4H-CSi, complex formed by a substitutional Be impurity at the Si site and a substitutional Mg impurity at the Si site, 4H polytype, charge 0, spin 1, on the hexagonal site of Si and the hexagonal site of Si, about C1 symmetry, nucleus: C with 4 Si at 1.88 to 1.90 Å, 2.91 Å from the atom with the most spin by DD-PBE0 on HSE06 geometries (remark: may be spin-contaminated) -> carbon-13 contact hyperfine coupling 5.27 MHz, ¹³C anisotropic hyperfine parameter b (A∥ = a + 2b) 5.06 MHz, spin-up minus spin-down electron count in the atom's Voronoi cell 0.089 electrons
C (space group Fd-3m), B on C's site next to Be on C's site, charge 0, spin 1/2, about Cs symmetry, nucleus: C with 4 C at 1.50 to 1.55 Å, 1.5 Å from the atom with the most spin, mean of 2 alike by r2SCAN on HSE06 geometries (remark: probably depends on the cell's size; in a test radical the isotropic part was over 25% off the all-electron value) -> carbon-13 contact hyperfine coupling -5.12 MHz, ¹³C anisotropic hyperfine parameter b (A∥ = a + 2b) 2.56 MHz